According to DFT-r2SCAN, HfAl₂N₃ in R3̄m has a total magnetic moment per atom of 0.00 μ_B/atom.
According to DFT-PBEsol, FeZrSc₂ in Cmcm has a total magnetic moment per atom of 0.00 μ_B/atom.
According to r2SCAN+rVV10, WSb₂Se₅ in P2₁/c has a total magnetic moment per atom of 0.00 μ_B/atom.
At the DFT-r2SCAN level, Au₃YO₃ in P6₃/mmc shows a total magnetic moment per atom of 0.00 μ_B/atom.